Simulation summary

At the r2SCAN+rVV10 level, a single Ti atom adsorbed on Al(111) at a biaxial strain of −1.5% shows a shortest adatom–Al bond length at the saddle point of the hop with the lowest activation energy of 2.56 Å, a z_TS − z_top(clean) for the lowest-barrier hop of 1.94 Å and a magnitude of the adatom's Hirshfeld magnetic moment (spin only) at the easiest hop's transition state of 2.03 μ_B.